According to r2SCAN, trigonal Ga4Rh2O9 in P-3c1, #165 has a calculated band gap of 1.82 eV.

At the r2SCAN level, kagome FeSn in P6/mmm shows a largest atomic moment of 2.60 μB, a magnetisation of 0.76 T, a size of the spin polarisation at Fermi level of 7 % and a lead of parallel spins over the best other order of 12 meV per magnetic atom. Experiment gives FeSn (P6/mmm) an ordered moment of 1.5 μB (hexagonal, for Fe, neutron diffraction).

At the r2SCAN level, H(i) in cubic Dy3Ni6Al2 in Im-3m, #229 (remark: 4f moments left out) shows a binding energy of one added H atom of 1.06 eV, a volume that one added H atom takes up of -2.5 Å³ and a change of the cell's net moment with one H atom added of 0.00 μB.

At the r²SCAN+rVV10 level, CsKAgNbS4 in I-4 shows a mean electron effective mass of 0.79 m_e.

At the r2SCAN level, β-barium pentafluoroaluminate shows a bulk modulus of 52 GPa.

At the r²SCANh level, triclinic TlAg6Cu6Al11S24 in P1, #1 shows a calculated band gap with spin-orbit coupling of 0.99 eV, a density of 3.96 g/cm³ and an energy above competing phases of 66 meV/atom.

According to r2SCAN, trigonal Y3O2 in P-3m1, #164 has a largest atomic moment of 0.66 μB, a magnetisation of 0.00 T, a size of the spin polarisation at Fermi level of 0.00 % and a lead of parallel spins over the best other order of -7 meV per magnetic atom.

At the r²SCAN+rVV10 level, tetragonal CdZnTe2 in I-42d, #122 shows a formation energy of -0.52 eV/atom.

According to r2SCAN, a (130) slab of orthorhombic La2SnO in Cmcm, #63 has a surface energy of 0.68 J/m2.

According to r2SCAN, hexagonal Zr5ZnPb3 in P63/mcm, #193 has a formation energy of -0.44 eV/atom.

According to derived from a search for surface states (r²SCAN+rVV10), orthorhombic Mg6ZnAlSbTe7 in Pmn21, #31 has a share of the crystal's semilocal gap that the face keeps of 92 %.

According to r2SCAN, TaReO6 in Pc has a density of 7.06 g/cm³, an energy above competing phases of 48 meV/atom and a cohesive energy of 6.29 eV/atom.

According to r2SCAN, monoclinic CaAg2ZrO4 in P2/c, #13 has a formation energy of -2.30 eV/atom.

At the HSEsol level, Sc2TeS2 in Immm shows a formation energy of -1.92 eV/atom.

At the the study of doping limits (r²SCAN, against HSE06's band edges) level, cubic Cs2TlBiO3 in P213, #198 shows a n-type doping limit below the conduction-band bottom of 0.32 eV.

According to HSE06, Cu3Ta2O8 in P-1 has a calculated least direct gap of 3.44 eV.